Simulation summary

r2SCAN gives sodium on aluminum nitride (0001) a γ$_{int}$ of 1.66 J m⁻².
r2SCAN predicts that Ca$_{2}$In on zinc oxide (10$\bar{1}$0) has a γ$_{int}$ of -3.71 J m⁻².
r2SCAN gives titanium monoboride on F-terminated diamond (110) a γ$_{int}$ of -3.43 J m⁻².
r2SCAN gives tungsten mononitride on aluminum nitride (10$\bar{1}$0) a γ$_{int}$ of 0.29 J m⁻².